DFT (r2SCAN) gives an As_P center (next to 6 Rh and 3 Ti) in RhTiP (P31m, #157) (1 in 9) a substitutional energy of 0.9 eV.
TM gives Zn substituting for Ag (site 1 of 2) in Ag3Sn (I4/mmm) (1 in 24) (remark: doubtful: it includes the strain energy of another functional's geometry) a substitutional energy of 0.3 eV.
vdW-DF2 gives an As_Si center (next to 4 Mo, 1 Si and 4 Ti) in Mo3Ti2Si4 (P2_1/c, #14) (1 in 16) (remark: doubtful: it includes the strain energy of another functional's geometry) a substitutional energy of 0.8 eV.
DFT (r2SCAN) predicts that a Zn_Mg center in InSc2Mg (Fm-3m, #225) (1 in 8) has a substitutional energy of -0.5 eV.
DFT (PBEsol) gives a Bi_Cd center (site 5 of 6) in Cd6MgSe3Te4 (R3m, #160) (1 in 18) (remark: doubtful) a substitutional energy of 1.6 eV.
DFT (LDA) gives a Cl_Br center (site 2 of 2) in Tl2KBr3 (C2/m, #12) (1 in 15) (remark: doubtful: it includes the strain energy of another functional's geometry) a substitutional energy of -0.2 eV.
SevenNet-l3i5 (machine-learned potential) gives a Co_Ni center in GaNi4Sc (F-43m, #216) (1 in 16) a substitutional energy of 0.3 eV.
hybrid DFT (HSE06) gives a Zn_Al center (site 2 of 3) in Al3GaIn2As6 (P1, #1) (1 in 12) (remark: doubtful: it includes the strain energy of another functional's geometry) a substitutional energy of 1.5 eV.